Crystal	Symmetry	Case	Theory	Result
As in Si(001) at +3.8% strain under Ga at Δμ = −0.9 eV	-	-	DFT (r2SCAN)	γ 1.39 J/m^2; chemical potential Δμ at clearing -0.462 eV; distance to the nearest boundary in the phase diagram 0.44 eV; segregation energy E_seg -1.46 eV
Ag3Hg3Sn4O12	P-62m	(0001) slab, different surface termination	DFT (r2SCAN)	surface energy per unit area 1.7 J/m^2
Pt on BO2-ended BaZrO3 at −2% strain, with Ca and Ti in its skin, Ru first	-	-	LDA	work of separation 4.22 J/m^2
P in Ge(001) under −3% strain exposed to Se at Δμ_Se = −0.1 eV	-	-	LDA	γ 0.489 J/m^2; chemical potential Δμ at clearing -0.642 eV; average surface stress 1.17 N/m; distance to the nearest boundary in the phase diagram 0.54 eV; segregation energy E_seg 0.0866 eV